Calculated properties

Compound & System & Method & Remark & Result \\
\hline
lone niobium atom on a free-standing one-layer InSe membrane with one missing Se atom in the top face & - & RPBE on r2SCAN+rVV10 geometries & not checked against measurements; a trap on the path costs more to leave; from below, a trap on the path costs more to leave; the highest hop lies on one face, not in the crossing; assumes that the spin changes freely & barrier to pass through the sheet from where it lands (from above) 0.94 eV \\
amorphous In-Zn oxide (In:Zn = 1:2) & Zn atom (bonded to 4 O; 2.88 Å from the defect) at an O vacancy holding one H (charge -1; as H on metal; the missing O was bonded to 2 In and 2 Zn; nearest metals Zn at 1.9 Å, In at 2.1 Å, Zn at 2.4 Å, In at 2.5 Å and Zn at 2.9 Å) & LAK on r2SCAN geometries & such values missed their lab check; a learned potential made the glass; it may ionize in a larger cell; metals trap two of the electrons, and in HSE06 such forms are almost never as stable as charge +1; includes a lasting rearrangement of the glass & quadrupole coupling C_Q of ⁶⁷Zn 21.2 MHz \\
dissociation of adsorbed SiI$_{3}$OCH$_{3}$ into adsorbed SiI$_{2}$OCH$_{3}$ and I on the O-covered, Si-terminated NbSi$_{2}$(10$\bar{1}$2) surface (11.7 O nm⁻²) & periodic surface cell of 1.53 square nanometres & optB88-vdW//rev-vdW-DF2 & the same calculation in rev-vdW-DF2 missed its lab check on clean surfaces' barriers; the surface itself rearranges; the layer rearranges into a lower form than its reference; the layer rearranges into a higher form than its reference, and a lower one may exist; the layer has a lower arrangement that the search missed; may include a further rebuilding of the surface & reverse activation barrier from the separately adsorbed products 1.72 eV \\
loss of one H atom from adsorbed CH$_{3}$N to the surface, forming CH$_{2}$N* and H*, on Al-terminated NiAl(100) & - & rev-vdW-DF2 & - & C-H distance in the transition state (breaking bond) 1.63 Å; magnitude of the transition state's imaginary frequency (rigid slab) 619 cm-1; net Bader charge on the adsorbate in the transition state -1.66 e; zero-point correction to the forward barrier -0.15 eV \\